## alpha-dilithium oxide, (001) in-plane biaxial strain of +2.4%
SevenNet-l3i5 (machine-learned potential) results
energy relative to the unstrained cell: 5.927 meV/atom
mean in-plane stress, positive in tension: 4.553 GPa

## MoTe2 (molybdenum(IV) telluride), 2D form, -0.5% in-plane biaxial strain
LDA results
energy relative to the unstrained cell: 0.669 meV/atom
mean in-plane stress, positive in tension: -0.597 N/m

## La3ScO6 in R3, (0001) in-plane biaxial strain of +0.8%
PET-OMAD-S+D3(BJ) (machine-learned potential) results
energy relative to the unstrained cell: 1.358 meV/atom
mean in-plane stress, positive in tension: 1.641 GPa

## Bi5AsSe3Te3 in P3m1, (0001) in-plane biaxial strain of +2%
GFN1-xTB (tight binding) results
energy relative to the unstrained cell: 4.265 meV/atom
mean in-plane stress, positive in tension: 1.239 GPa

## ordered Zr0.25Ti0.75Si in P21/m, uniaxial [010] strain of +0.75%
PET-MAD-S 1.6 (machine-learned potential) results
energy relative to the unstrained cell: 0.577 meV/atom
uniaxial stress, positive in tension: 1.496 GPa

## In4Sn in C2/m, +1.5% biaxial strain parallel to (001), zero out-of-plane strain
PBE results
remark: doubtful
energy relative to the unstrained cell: 2.187 meV/atom

## Hg2P3Cl in C2/c, +1.6% uniaxial strain along [100], other dimensions held
PBEsol results
energy relative to the unstrained cell: 1.549 meV/atom
uniaxial stress, positive in tension: 1.489 GPa

## CeHf3Si4 in Pm, +1% strain along [100], no Poisson relaxation
PBEsol results
energy relative to the unstrained cell: 1.406 meV/atom
uniaxial stress, positive in tension: 2.556 GPa

## Ga2AsBi in P-4m2, -1.5% biaxial strain in the (110) plane
r2SCAN results
energy relative to the unstrained cell: 3.455 meV/atom
mean in-plane stress, positive in tension: -1.412 GPa

## ordered Hf1.5Zr0.5N in Amm2, (001) in-plane biaxial strain of -3%
PET-OMAD-S (machine-learned potential) results
energy relative to the unstrained cell: 35.42 meV/atom
mean in-plane stress, positive in tension: -12.15 GPa

## NiCu5 in P4/mmm, uniaxial [100] strain of -0.5%
PET-OMat-S (machine-learned potential) results
energy relative to the unstrained cell: 0.123 meV/atom
uniaxial stress, positive in tension: -0.714 GPa

## CaRh2O4 in Fd-3m, sheared by +1.5% between the [001] and [110] axes
PET-OMat-S+D3(BJ) (machine-learned potential) results
energy relative to the unstrained cell: 0.336 meV/atom
shear stress: 0.617 GPa

## InGaPSb in Pmm2, -2.4% biaxial strain parallel to (001), zero out-of-plane strain
PBE results
energy relative to the unstrained cell: 12.54 meV/atom
mean in-plane stress, positive in tension: -3.071 GPa

## SnGeSSe3 in P3m1, uniaxial [1-100] strain of +2%
revPBE+D3(BJ) results
remark: doubtful: it relaxed to a cell whose proportions differ from the given one's by over 8%
energy relative to the unstrained cell: 1.999 meV/atom
uniaxial stress, positive in tension: 1.491 GPa

## PdNiGe2 in P21/m, (001) in-plane biaxial strain of +3%
SevenNet-l3i5 (machine-learned potential) results
energy relative to the unstrained cell: 5.430 meV/atom
mean in-plane stress, positive in tension: 1.949 GPa

## GeSiO4 in P21, +1.5% shear strain between [001] and [010]
PBE results
energy relative to the unstrained cell: 0.583 meV/atom
shear stress: 0.797 GPa

## Pd2GeSi in Pmn21, +1.5% uniaxial strain along [001]
SevenNet-0 (machine-learned potential) results
energy relative to the unstrained cell: 0.702 meV/atom
uniaxial stress, positive in tension: 0.966 GPa

## ordered Sc0.5Al0.5N in P4/mmm, (001) in-plane biaxial strain of +1%
PBE results
energy relative to the unstrained cell: 2.470 meV/atom
mean in-plane stress, positive in tension: 3.943 GPa

## FeNi2Ge in P4/mmm, +1% biaxial strain in the (001) plane
SevenNet-0 (machine-learned potential) results
remark: not the ground state
energy relative to the unstrained cell: 0.918 meV/atom
mean in-plane stress, positive in tension: 1.229 GPa

## HfTaCSi in R3m, (0001) in-plane biaxial strain of -1.2%
PET-MAD-S 1.6 (machine-learned potential) results
energy relative to the unstrained cell: 2.209 meV/atom
mean in-plane stress, positive in tension: -2.007 GPa

## MgGeN2 (magnesium germanium nitride) in P3m1, (0001) in-plane biaxial strain of -0.5%
PBE results
energy relative to the unstrained cell: 0.667 meV/atom
mean in-plane stress, positive in tension: -1.525 GPa

## CrPtO2 in C2/m, -1% biaxial strain in the (010) plane
CHGNet 0.3.0 (machine-learned potential) results
remark: doubtful
energy relative to the unstrained cell: 1.660 meV/atom
mean in-plane stress, positive in tension: -2.325 GPa

## AuAgHg2 in Pmm2, (001) in-plane biaxial strain of -2.25%
PBEsol results
remark: doubtful
energy relative to the unstrained cell: 6.156 meV/atom

## Na3AlP2 in C2/c, (001) in-plane biaxial strain of -4.5%
r2SCAN results
remark: doubtful
energy relative to the unstrained cell: 16.84 meV/atom